Simulation summary

According to r²SCAN, Sc4Ti3O12 (space group P1, #1) (T/K = 300) has a lattice contribution to the thermal conductivity along a within one grain of size 100 nm of 2.3 W/(m·K), a lattice thermal conductivity along the b axis within a single 100 nm grain of 2.4 W/(m·K) and a lattice contribution to the thermal conductivity along c within one grain of size 100 nm of 2.4 W/(m·K).

At the r²SCAN+rVV10 level, tetragonal TlInTe2 (space group I4/mcm, #140) (T/K = 300) shows a lattice contribution to the thermal conductivity along a within one grain of size 100 nm of 0.25 W/(m·K), a lattice thermal conductivity along the b axis within a single 100 nm grain of 0.25 W/(m·K) and a lattice contribution to the thermal conductivity along c within one grain of size 100 nm of 0.91 W/(m·K).

At the r²SCAN level, Ca2Zr7O16 (space group R-3, #148) (T/K = 600) shows a lattice contribution to the thermal conductivity along a within one grain of size 100 nm of 2.5 W/(m·K), a lattice thermal conductivity along the b axis within a single 100 nm grain of 2.5 W/(m·K) and a lattice contribution to the thermal conductivity along c within one grain of size 100 nm of 2.4 W/(m·K).

According to r²SCAN, Ca2Ge3O8 (space group C2/m, #12) (T/K = 300) has a lattice contribution to the thermal conductivity along a within one grain of size 100 nm of 4.1 W/(m·K), a lattice thermal conductivity along the b axis within a single 100 nm grain of 4.7 W/(m·K) and a lattice contribution to the thermal conductivity along c within one grain of size 100 nm of 6.1 W/(m·K).

According to r²SCAN, PbO2 (space group Pnma) (at 300 K) has a lattice contribution to the thermal conductivity along a within one grain of size 100 nm of 2.8 W/(m·K), a lattice thermal conductivity along the b axis within a single 100 nm grain of 4.9 W/(m·K) and a lattice contribution to the thermal conductivity along c within one grain of size 100 nm of 4.0 W/(m·K).

According to r²SCAN, Sr2YGaS5 (space group Cmc21, #36) (T/K = 600) has a lattice contribution to the thermal conductivity along a within one grain of size 100 nm of 1.9 W/(m·K), a lattice thermal conductivity along the b axis within a single 100 nm grain of 0.60 W/(m·K) and a lattice contribution to the thermal conductivity along c within one grain of size 100 nm of 0.75 W/(m·K).

At the r²SCAN+U level, Mg14CoVO16 (space group Pmmm) (at 300 K) shows a lattice contribution to the thermal conductivity along a within one grain of size 100 nm of 16 W/(m·K), a lattice thermal conductivity along the b axis within a single 100 nm grain of 13 W/(m·K) and a lattice contribution to the thermal conductivity along c within one grain of size 100 nm of 14 W/(m·K).

At the r²SCAN level, Ca2Pd3O8 (space group C2/m, #12) (T/K = 600) shows a lattice contribution to the thermal conductivity along a within one grain of size 100 nm of 3.7 W/(m·K), a lattice thermal conductivity along the b axis within a single 100 nm grain of 7.0 W/(m·K) and a lattice contribution to the thermal conductivity along c within one grain of size 100 nm of 6.9 W/(m·K).

At the r²SCAN level, BaPbGeO4 (space group P212121, #19) (T/K = 600) shows a lattice contribution to the thermal conductivity along a within one grain of size 100 nm of 0.72 W/(m·K), a lattice thermal conductivity along the b axis within a single 100 nm grain of 0.66 W/(m·K) and a lattice contribution to the thermal conductivity along c within one grain of size 100 nm of 0.82 W/(m·K).

According to r²SCAN, Zn2InGaO5 (space group P63/mmc) (at 300 K) has a lattice contribution to the thermal conductivity along a within one grain of size 100 nm of 14 W/(m·K), a lattice thermal conductivity along the b axis within a single 100 nm grain of 14 W/(m·K) and a lattice contribution to the thermal conductivity along c within one grain of size 100 nm of 4.5 W/(m·K).

At the r²SCAN+U level, orthoferrite YFeO3 (T/K = 300) shows a lattice contribution to the thermal conductivity along a within one grain of size 100 nm of 3.8 W/(m·K), a lattice thermal conductivity along the b axis within a single 100 nm grain of 4.0 W/(m·K) and a lattice contribution to the thermal conductivity along c within one grain of size 100 nm of 4.0 W/(m·K).

At the r²SCAN level, ZnGeP2 (space group P-4m2, #115) (T/K = 300) shows a lattice contribution to the thermal conductivity along a within one grain of size 100 nm of 16 W/(m·K), a lattice thermal conductivity along the b axis within a single 100 nm grain of 16 W/(m·K) and a lattice contribution to the thermal conductivity along c within one grain of size 100 nm of 12 W/(m·K).

According to r²SCAN+U, CoVO3 (space group P-1, #2) (T/K = 600) has a lattice contribution to the thermal conductivity along a within one grain of size 100 nm of 4.1 W/(m·K), a lattice thermal conductivity along the b axis within a single 100 nm grain of 4.0 W/(m·K) and a lattice contribution to the thermal conductivity along c within one grain of size 100 nm of 3.6 W/(m·K).

At the r²SCAN+U level, Ba4Mn3TiO12 (space group R-3m, #166) (T/K = 300) shows a lattice contribution to the thermal conductivity along a within one grain of size 100 nm of 3.3 W/(m·K), a lattice thermal conductivity along the b axis within a single 100 nm grain of 3.3 W/(m·K) and a lattice contribution to the thermal conductivity along c within one grain of size 100 nm of 4.3 W/(m·K).

At the r²SCAN+rVV10 level, K2MnS2 (space group Ibam) (at 300 K) shows a lattice contribution to the thermal conductivity along a within one grain of size 100 nm of 1.4 W/(m·K), a lattice thermal conductivity along the b axis within a single 100 nm grain of 0.91 W/(m·K) and a lattice contribution to the thermal conductivity along c within one grain of size 100 nm of 2.4 W/(m·K).

According to r²SCAN, MgMn5Se6 (space group C2/m) (at 300 K) has a lattice contribution to the thermal conductivity along a within one grain of size 100 nm of 2.3 W/(m·K), a lattice thermal conductivity along the b axis within a single 100 nm grain of 2.1 W/(m·K) and a lattice contribution to the thermal conductivity along c within one grain of size 100 nm of 2.3 W/(m·K).

According to r²SCAN+U, Na2Ti3Cl8 (space group C2/m, #12) (T/K = 300) has a lattice contribution to the thermal conductivity along a within one grain of size 100 nm of 1.6 W/(m·K), a lattice thermal conductivity along the b axis within a single 100 nm grain of 1.6 W/(m·K) and a lattice contribution to the thermal conductivity along c within one grain of size 100 nm of 1.2 W/(m·K).

According to r²SCAN+U, barbosalite (Fe3(PO4)2(OH)2) (T/K = 300) has a lattice contribution to the thermal conductivity along a within one grain of size 100 nm of 3.0 W/(m·K), a lattice thermal conductivity along the b axis within a single 100 nm grain of 3.0 W/(m·K) and a lattice contribution to the thermal conductivity along c within one grain of size 100 nm of 2.3 W/(m·K).

At the r²SCAN level, ZnSeO3 (space group Pbca, #61) (T/K = 300) shows a lattice contribution to the thermal conductivity along a within one grain of size 100 nm of 2.4 W/(m·K), a lattice thermal conductivity along the b axis within a single 100 nm grain of 2.0 W/(m·K) and a lattice contribution to the thermal conductivity along c within one grain of size 100 nm of 1.2 W/(m·K).

According to r²SCAN, Mg2GeS4 (space group I-42m) (at 600 K) has a lattice contribution to the thermal conductivity along a within one grain of size 100 nm of 2.2 W/(m·K), a lattice thermal conductivity along the b axis within a single 100 nm grain of 2.2 W/(m·K) and a lattice contribution to the thermal conductivity along c within one grain of size 100 nm of 2.8 W/(m·K).

At the r²SCAN level, Sr2Pt3O8 (space group R-3m, #166) (T/K = 600) shows a lattice contribution to the thermal conductivity along a within one grain of size 100 nm of 7.4 W/(m·K), a lattice thermal conductivity along the b axis within a single 100 nm grain of 7.4 W/(m·K) and a lattice contribution to the thermal conductivity along c within one grain of size 100 nm of 3.6 W/(m·K).

At the r²SCAN level, La3YSc4O12 (space group Pm) (at 600 K) shows a lattice contribution to the thermal conductivity along a within one grain of size 100 nm of 1.9 W/(m·K), a lattice thermal conductivity along the b axis within a single 100 nm grain of 1.8 W/(m·K) and a lattice contribution to the thermal conductivity along c within one grain of size 100 nm of 1.7 W/(m·K).

At the r²SCAN level, wurtzite BeTe (space group P63mc) (at 300 K) shows a lattice contribution to the thermal conductivity along a within one grain of size 100 nm of 23 W/(m·K), a lattice thermal conductivity along the b axis within a single 100 nm grain of 23 W/(m·K) and a lattice contribution to the thermal conductivity along c within one grain of size 100 nm of 22 W/(m·K).

At the r²SCAN+rVV10 level, TlBiTe2 (space group R-3m) (at 300 K) shows a lattice contribution to the thermal conductivity along a within one grain of size 100 nm of 1.1 W/(m·K), a lattice thermal conductivity along the b axis within a single 100 nm grain of 1.1 W/(m·K) and a lattice contribution to the thermal conductivity along c within one grain of size 100 nm of 0.93 W/(m·K).

According to r²SCAN, GdOCl (space group P4/nmm) (at 300 K) has a lattice contribution to the thermal conductivity along a within one grain of size 100 nm of 6.0 W/(m·K), a lattice thermal conductivity along the b axis within a single 100 nm grain of 6.0 W/(m·K) and a lattice contribution to the thermal conductivity along c within one grain of size 100 nm of 1.2 W/(m·K).

According to r²SCAN, AgMg2GaS4 (space group I-42m) (at 300 K) has a lattice contribution to the thermal conductivity along a within one grain of size 100 nm of 2.3 W/(m·K), a lattice thermal conductivity along the b axis within a single 100 nm grain of 2.3 W/(m·K) and a lattice contribution to the thermal conductivity along c within one grain of size 100 nm of 1.8 W/(m·K).

At the r²SCAN+U level, NiSnF6 (space group R-3, #148) (T/K = 300) shows a lattice contribution to the thermal conductivity along a within one grain of size 100 nm of 4.7 W/(m·K), a lattice thermal conductivity along the b axis within a single 100 nm grain of 4.7 W/(m·K) and a lattice contribution to the thermal conductivity along c within one grain of size 100 nm of 6.6 W/(m·K).

At the r²SCAN level, Ba4PdO6 (space group R-3c, #167) (T/K = 300) shows a lattice contribution to the thermal conductivity along a within one grain of size 100 nm of 2.0 W/(m·K), a lattice thermal conductivity along the b axis within a single 100 nm grain of 2.0 W/(m·K) and a lattice contribution to the thermal conductivity along c within one grain of size 100 nm of 2.5 W/(m·K).

According to r²SCAN+rVV10, ZnGa2TeSe3 (space group P1) (at 600 K) has a lattice contribution to the thermal conductivity along a within one grain of size 100 nm of 2.1 W/(m·K), a lattice thermal conductivity along the b axis within a single 100 nm grain of 2.1 W/(m·K) and a lattice contribution to the thermal conductivity along c within one grain of size 100 nm of 2.6 W/(m·K).

According to r²SCAN, Ba6ZnRu2O12 (space group C2/m) (at 300 K) has a lattice contribution to the thermal conductivity along a within one grain of size 100 nm of 2.5 W/(m·K), a lattice thermal conductivity along the b axis within a single 100 nm grain of 2.9 W/(m·K) and a lattice contribution to the thermal conductivity along c within one grain of size 100 nm of 2.3 W/(m·K).

At the r²SCAN level, Li2BaBe4O6 (space group P4/ncc, #130) (T/K = 600) shows a lattice contribution to the thermal conductivity along a within one grain of size 100 nm of 2.8 W/(m·K), a lattice thermal conductivity along the b axis within a single 100 nm grain of 2.8 W/(m·K) and a lattice contribution to the thermal conductivity along c within one grain of size 100 nm of 2.8 W/(m·K).

At the r²SCAN level, CuSO4 (space group Pnma, #62) (T/K = 600) shows a lattice contribution to the thermal conductivity along a within one grain of size 100 nm of 1.6 W/(m·K), a lattice thermal conductivity along the b axis within a single 100 nm grain of 1.4 W/(m·K) and a lattice contribution to the thermal conductivity along c within one grain of size 100 nm of 1.2 W/(m·K).